Calculated properties

BaMoFeP₂ (I-4m2) by r²SCAN -> ħω_p (intraband, unscreened) 2.53 eV, lowest of the three principal unscreened plasma energies 1.30 eV, lowest bulk plasmon energy 13.80 eV, total solar absorptance of an opaque surface 56 %, VLT (10 nm film) 33 %, width of the energy range where the principal components of Re ε differ in sign 0.01 eV
La5Rh3Al2 (I213) by r²SCAN -> minimum rhodium–aluminum bond distance d_min 2.65 Å, minimum lanthanum–rhodium bond distance d_min 2.82 Å
Ba₂AgAl₂ (C2/c) by r²SCAN -> zz component of the Al electric-field-gradient tensor in its principal axis system 1.55 ×10²¹ V/m², asymmetry parameter η of the Al EFG tensor 0.60, magnitude of the Al quadrupole coupling constant 5.50 MHz, Al NQR frequency ν_NQR (highest line) 1.55 MHz
Ti₂VGa (P4₂/mmc) by r²SCAN -> plasma frequency 2.74 eV, √⟨v_F²⟩ 2.04 ×10⁵ m/s, ρ·λ 15.0 ×10⁻¹⁶ Ω m², smallest principal plasma frequency 1.73 eV, maximum plasma frequency 3.13 eV, ρλ along the most favorable axis 11.8 ×10⁻¹⁶ Ω m²
LaPdPtIn (P-6m2) by r²SCAN -> abs. cross section per particle volume (small sphere in water, 400–700 nm) 23 μm²/μm³, abs. cross section per particle volume (small sphere in water, 700–1350 nm) 5.5 μm²/μm³
YGa3Br6 (P21/c) by r2SCAN+rVV10 -> average Bader volume of Y 14.8 Å³, average Bader volume of Ga 24.0 Å³, average Bader volume of Br 36.9 Å³
SrLaCuSe₃ (Cmcm) by r2SCAN+rVV10 -> average electron effective mass 0.72 m_0
PbMgNiF₆ (P-31c) by r2SCAN+U -> electron density-of-states effective mass 11 m_0, electron effective density of states (Nc) at 300 K 9.1e+20 per cm³, spacing of the two lowest conduction bands in the spin channel of the CBM 0.02 eV, hole effective mass 2.3 m_0, m*_DOS,h 3.5 m_0, valence-band effective DOS at 300 K 1.6e+20 per cm³
SrAgAl₂Si (Imm2) by r²SCAN -> reflectivity (450 nm) 55 %, reflectivity (550 nm) 47 %, reflectivity (633 nm) 47 %, reflectivity (650 nm) 47 %
BaNiAl₄ (Pmma) by r²SCAN -> number of 5p electrons per barium atom in filled states 5.9, centroid of the occupied Ba 5p PDOS (EF = 0) -13.82 eV, number of 3d electrons per nickel atom in filled states 8.9, centroid of the occupied Ni 3d PDOS (EF = 0) -2.69 eV, number of 3p electrons per aluminum atom in filled states 2.4, centroid of the occupied Al 3p PDOS (EF = 0) -3.38 eV
BaCaGa₄ (Imm2) by r²SCAN -> average Bader volume of Ba 26.6 Å³, average Bader volume of Ca 15.6 Å³, average Bader volume of Ga 24.9 Å³
Fe₃PtSb₈ (P2/m) by r²SCAN -> d ln M/d ln V 3.76, inverse volume compressibility 62.0 GPa
Sr₂Pd₃CuZn₄ (P-4m2) by r²SCAN -> reflectivity (450 nm) 55 %, reflectivity (550 nm) 70 %, reflectivity (633 nm) 72 %, reflectivity (650 nm) 73 %
Mo₂Rh₅Pt₅ (C2/m) by r²SCAN -> plasma frequency 3.40 eV, √⟨v_F²⟩ 2.98 ×10⁵ m/s, ρ·λ 13.8 ×10⁻¹⁶ Ω m², smallest principal plasma frequency 3.22 eV, maximum plasma frequency 3.53 eV, ρλ along the most favorable axis 12.6 ×10⁻¹⁶ Ω m²
K2Co2(SO4)3 (P212121) by r2SCAN+U -> electron density-of-states effective mass 18 m_0, electron effective density of states (Nc) at 300 K 2e+21 per cm³, spacing of the two lowest conduction bands in the spin channel of the CBM 0.00 eV, hole effective mass 47 m_0, m*_DOS,h 14 m_0, valence-band effective DOS at 300 K 1.3e+21 per cm³
CsNaPuF₆ (P-31c) by r2SCAN+U -> formation energy per atom -3.49 eV/atom